{"compound": "Fe2Co4Ni(100)", "space_group": "C2/m, #12", "system": "14.9 Å thick film", "method": "DFT (PBEsol)", "magnetic moment per atom [μB/atom]": 1.78}